DFT results

Compound & Space group & Functional & DOS near E$_{F}$ (about ±0.2 eV) [states/eV per atom] & Spin polarisation in the vicinity of the Fermi level [%] & Maximum site-projected spin moment [μB] \\
\hline
Co$_{2}$AgNi & P4/mmm & LDA & 1.468 & -78.90 & 1.639 \\